Compound; Case; Theory; Remark; Lowest segregation energy, referenced to a substitutional site in bulk Rh (negative values favour segregation) [eV]
Ag at the fcc Rh Σ9 (221)[1-10] symmetric tilt GB; one solute atom per 0.87 nm²; RPBE; the same calculation in r2SCAN missed its lab check; -0.32